When the Cu_i defect in scheelite-type VYO4 is calculated with the study of a defect in HSE06 (with r2SCAN's lattice and size correction), the HSE06 donor ionization energy is 1.43 eV and the min(ET − EV, EC − ET) for the deepest defect level in HSE06 is 2.10 eV.